| crystal | symmetry | case | functional | remark | A(¹¹B) principal value (smallest in magnitude) [MHz] | intermediate-magnitude principal value of the ¹¹B hyperfine tensor [MHz] | ¹¹B hyperfine tensor eigenvalue of largest magnitude [MHz] | core-polarization contribution to the ¹¹B isotropic hyperfine coupling constant [MHz] |
|---|---|---|---|---|---|---|---|---|
| BN | F-43m | N on B's site, charge -1, spin 1/2, about Cs symmetry, nucleus: B with 4 N at 1.55 to 1.61 Å, 3.11 Å from the atom with the most spin, mean of 2 alike | HSE06 | in a test radical the isotropic part was over 25% off the all-electron value | 2.55 | 2.79 | 6.72 | -0.29 |